Simulation summary

We ran transition-state theory on rev-vdW-DF2//r²SCAN+rVV10 (no better than guessing on published processes) on the initial uptake of MoF6 with no inhibitor on bare Mo(110) versus amorphous Al2O3 with 7.2 F per nm² (precursor at 10 Pa) (remark: this method missed its lab check on sticking probabilities; first steps on ideal surfaces, not a film's selectivity; one patch of a glass that a learned potential made; the limits are for a further step that takes 1 s or no time; the slab has a lower form; this approach missed its lab check on selectivity; uptake on Mo(110) may be too high; uptake on fluorinated Al2O3 is rough) and found that its lower limit of log10 of the uptake rate on Mo(110) over that on fluorinated Al2O3 (250 °C) is 0.0, its lower limit of log10 of the uptake rate on Mo(110) over that on fluorinated Al2O3 (400 °C) is 0.0, its lower limit of log10 of the uptake rate on Mo(110) over that on fluorinated Al2O3 (550 °C) is 0.0, its upper limit of log10 of the uptake rate on Mo(110) over that on fluorinated Al2O3 (250 °C) is 1.1, its upper limit of log10 of the uptake rate on Mo(110) over that on fluorinated Al2O3 (400 °C) is 4.5 and its upper limit of log10 of the uptake rate on Mo(110) over that on fluorinated Al2O3 (550 °C) is 6.6.